Computed values

Calculations on Ag4CdSi2S7 [Cc] with HSE06 yield a calculated bandgap of 2.38 eV.
Calculations on Cs2MnF8 [Pnma] with r²SCAN+rVV10 (remark: the magnetic order is undecided) yield a magnetization M of 0.09 Bohr magnetons per atom.
Calculations on AuGe63 [P-43m] with r²SCAN yield a magnetization M of 0.00 Bohr magnetons per atom.
With r²SCAN+rVV10, we obtain for AgInTeS [I212121] a volumetric mass density of 5.59 g/cm^3, an E_hull (compound itself excluded from the hull) of 44 meV per atom and a cohesive energy per atom of 3.26 eV per atom.
With r²SCAN, without spin-orbit coupling, at 300 K, we obtain for Ruddlesden–Popper Ba3Sn2O7 an electron density-of-states effective mass of 0.39 mₑ and a hole DOS mass of 9.84 mₑ.
Calculations on Ag16Ga15SbTe8S24 [P1] with r²SCANh yield a magnetization M of 0.00 Bohr magnetons per atom.
Calculations on Er2Pd3Al9 [Cmcm] with r²SCAN yield an average volume per atom of 16.7 Å3/atom.
Calculations on Na2NiSiO4 [Pc] with r²SCAN+U yield a G of 16 GPa and a Young's modulus of 46 GPa.
With r²SCAN+D4, we obtain for the (210) La3AlC3 surface [Pmma] a specific surface energy of 0.88 J m⁻².
With r²SCAN+rVV10, we obtain for Ba8Ag7PbTe8F8 [I-4m2] (remark: the magnetic order is undecided) a largest local moment of 0.14 Bohr magnetons, a magnetic polarization J of 0.01 T and an abs(P(E_F)) of 100 %.
With r²SCAN, we obtain for the neutral O vacancy in Sr2Cu3O5 [Cmmm] (O-rich) an E_form of 2.59 eV.
Calculations on iron orthoniobate (FeNbO4) [I41md] with r²SCAN yield a largest local moment of 3.87 Bohr magnetons, a magnetic polarization J of 0.00 T and an E(lowest non-FM order) − E(FM) of -122 meV per magnetic atom.
Calculations on the (111) surface of Y2AlGe [Amm2] with r²SCAN yield a specific surface energy of 1.16 J m⁻².
Calculations on CaAgGa [P-6m2] with r²SCAN yield a volumetric mass density of 5.42 g/cm^3, an E_hull (compound itself excluded from the hull) of 46 meV per atom, a cohesive energy per atom of 3.02 eV per atom and a DOS at E_F of 0.46 per eV per atom.
Calculations on Zn4Fe4Rh3SiO16 [P-1] with HSE06 yield a volumetric mass density of 6.05 g/cm^3 and an E_hull (compound itself excluded from the hull) of 41 meV per atom.
With r²SCAN+U, we obtain for Sr16RuV7O32 [P4/mmm] an average volume per atom of 13.2 Å3/atom.
With HSE06+TS (on r²SCAN+rVV10's structures), we obtain for VS3 [P21/m] (scheme: MBD-FI, parts: layers) an exfoliation energy from HSE06 with the Tkatchenko–Scheffler correction of 27.7 meV/Å^2.
With HSE06, we obtain for sodium tetrachloroindate (NaInCl4) [C2/m] a calculated lowest direct bandgap of 4.62 eV.
Calculations on wurtzite indium(III) phosphide with r²SCAN (remark: no self-trapped carrier was found) yield a STH binding energy of 0.00 eV.
With r²SCAN, we obtain for AgZn2InTe4 [I-4] (temperature: 300, carriers: electrons, doping: 19) a second-best-axis μ_n at 300 K computed with AMSET of 1034 cm² V⁻¹ s⁻¹, a Fröhlich scattering fraction for electrons in the impurity-free crystal at 300 K of 98 %, a polar optical phonon scattering rate of electrons in the pure crystal at 300 K of 16.9 per ps, an AMSET-calculated mobility at 300 K for an electron concentration of 10¹⁹ cm⁻³ of 654 cm² V⁻¹ s⁻¹, an n-type electrical conductivity from AMSET at a carrier density of 10¹⁹ cm⁻³ and T = 300 K of 1048 S/cm and an AMSET power factor at 300 K and optimal electron doping along the most favourable axis of 7.1 μW/(cm K²).
With r²SCAN, we obtain for Cr3AlC2 [P-6m2] a G of 105 GPa and a Young's modulus of 256 GPa.
With r²SCAN, we obtain for Y4MgPd [F-43m] (remark: the magnetic order is undecided) a magnetization M of 0.10 Bohr magnetons per atom.
With r²SCAN, we obtain for OsSbS [P21/c] a volumetric mass density of 10.21 g/cm^3, an E_hull (compound itself excluded from the hull) of -56 meV per atom and a cohesive energy per atom of 4.87 eV per atom. Experimentally, it has a density of 10.35 g/cm³ (arsenopyrite type, 298 K, X-ray density).
Calculations on an interstitial C atom in MgSnAsP [I212121] with the study of a defect (r²SCAN+rVV10, against HSE06's band edges) yield a mid-gap defect formation energy in the most favourable chemical-potential limit of 3.73 eV and an energy to form the interstitial from its elemental reservoir at a mid-gap Fermi level of 3.73 eV.
Calculations on the neutral Mg vacancy in MgB9N [R-3m] with r²SCAN yield a net magnetic moment of the vacancy supercell relative to the pristine supercell of 0.83 Bohr magnetons.
Calculations on MgB2C2 [Cmce] with r²SCAN yield an average volume per atom of 9.5 Å3/atom.
With r²SCAN, we obtain for TbGeO3Cl [C2/m] an average volume per atom of 14.6 Å3/atom.
With r²SCAN+U, at the ground state's structure, we obtain for Ba2SiS4 [Pnma] an estimated depth of the Ce³⁺ 5d level below the conduction band edge of 1.20 eV.
Calculations on TeF4 [P212121] with r²SCAN yield an incompressibility of 9 GPa.
Calculations on the (311) Pd5Au5In2 surface [C2/m] with r²SCAN yield a work function Φ of 4.87 eV.
With r²SCAN+rVV10, we obtain for CdInSbTe [Pmm2] a volumetric mass density of 5.68 g/cm^3, an E_hull (compound itself excluded from the hull) of 56 meV per atom and a cohesive energy per atom of 2.62 eV per atom.
Calculations on Sc5O2 [C2/m] with r²SCAN yield an average volume per atom of 16.8 Å3/atom.